DFT results

According to DFT (r2SCAN), AlInMg5 [C2/m] has a calculated E_g of 0.00 eV.